DFT results

r2SCAN meta-GGA predicts that Zr3TaC2N2 (R-3m, no. 166) has a density of 8.74 g/cm³, an energy above competing phases of -3 meV/atom, a cohesive energy of 7.66 eV/atom and a states at Fermi level of 0.29 per eV per atom. DFT (PBE) predicts that lacunar spinel GaTi4S8 has a density of 3.41 g/cm³, an energy above competing phases of -2 meV/atom, a cohesive energy of 4.98 eV/atom and a states at Fermi level of 0.28 per eV per atom. r2SCAN meta-GGA predicts that Li2ThMn4Ge4 (I4/mmm, no. 139) has a density of 6.22 g/cm³, an energy above competing phases of 30 meV/atom, a cohesive energy of 3.81 eV/atom and a states at Fermi level of 0.37 per eV per atom. r2SCAN+rVV10 predicts that TiOsP2 (P21/m, no. 11) has a density of 8.49 g/cm³, an energy above competing phases of 162 meV/atom, a cohesive energy of 5.90 eV/atom and a states at Fermi level of 0.29 per eV per atom. DFT (PBE) gives Na3TaTe4 (P-421c, no. 114) a density of 4.77 g/cm³ and a cohesive energy of 3.25 eV/atom. r2SCAN+rVV10 predicts that LiLuTe2 (P-421m) has a density of 6.40 g/cm³, an energy above competing phases of 52 meV/atom and a cohesive energy of 4.21 eV/atom. r2SCAN meta-GGA gives GdPtBi (F-43m, no. 216) a density of 12.15 g/cm³, an energy above competing phases of -156 meV/atom, a cohesive energy of 5.12 eV/atom and a states at Fermi level of 0.01 per eV per atom. r2SCAN meta-GGA predicts that Hf2Mn3Al (P63/mmc, no. 194) has a density of 9.35 g/cm³, an energy above competing phases of 2 meV/atom, a cohesive energy of 4.62 eV/atom and a states at Fermi level of 0.65 per eV per atom. r2SCAN+U+rVV10 gives Tl4MnI6 (Im-3m, no. 229) a density of 5.76 g/cm³ and an energy above competing phases of 89 meV/atom. r2SCAN meta-GGA gives TlReO4 (I41/a) a density of 6.89 g/cm³ and a cohesive energy of 5.16 eV/atom. Experimentally, TlReO4 (phase not stated) has a density of 6.89 g/cm³. r2SCAN+rVV10 gives NaSrBi (P-62m, no. 189) a density of 5.36 g/cm³, an energy above competing phases of -75 meV/atom and a cohesive energy of 2.79 eV/atom. r2SCAN meta-GGA gives Li7Ti10Ni11Al11 (Pmm2, no. 25) a density of 4.78 g/cm³, an energy above competing phases of 26 meV/atom, a cohesive energy of 4.30 eV/atom and a states at Fermi level of 0.15 per eV per atom.